Within HSE06, CaZrV2O8 (I-4m2) is found to have a highest principal lattice thermal conductivity at 300 K from the Peierls–Boltzmann equation with the HSE06 hybrid functional of 6.46 W/m·K and an increase in lattice thermal conductivity on isotopic purification at 300 K (HSE06) of 0.32 %.
Ba3In2O6 (I4/mmm) (temperature: 300) was studied in HSE06, where its highest principal lattice thermal conductivity at 300 K from the Peierls–Boltzmann equation with the HSE06 hybrid functional equals 1.99 W/m·K, its average lattice thermal conductivity without isotope scattering at 300 K from the Boltzmann transport equation using HSE06 equals 1.82 W/m·K, its τ_4ph⁻¹/τ_tot⁻¹ for heat-carrying phonons at T = 300 K (HSE06, Boltzmann equation) equals 26.4 %, its thermal-conductivity-weighted median phonon mean free path at 300 K from HSE06 BTE calculations equals 3.4 nm, its a-axis lattice thermal conductivity at 300 K (BTE, HSE06) equals 1.99 W/m·K and its HSE06 phonon thermal conductivity in the b direction at 300 K from Boltzmann transport theory equals 1.99 W/m·K.
Within HSE06, NiGeO4 (I41md) (temperature: 300) (remark: metallic, and in good metals electrons carry most of the heat; the lattice part leaves out scattering by electrons, so may be too high) is found to have a highest principal lattice thermal conductivity at 300 K from the Peierls–Boltzmann equation with the HSE06 hybrid functional of 48.39 W/m·K, an average lattice thermal conductivity without isotope scattering at 300 K from the Boltzmann transport equation using HSE06 of 37.78 W/m·K, a τ_4ph⁻¹/τ_tot⁻¹ for heat-carrying phonons at T = 300 K (HSE06, Boltzmann equation) of 6.8 %, a thermal-conductivity-weighted median phonon mean free path at 300 K from HSE06 BTE calculations of 77.0 nm, an a-axis lattice thermal conductivity at 300 K (BTE, HSE06) of 29.49 W/m·K and a HSE06 phonon thermal conductivity in the b direction at 300 K from Boltzmann transport theory of 29.49 W/m·K.
Within HSE06, CuInTeS (I212121) is found to have a highest principal lattice thermal conductivity at 300 K from the Peierls–Boltzmann equation with the HSE06 hybrid functional of 4.92 W/m·K.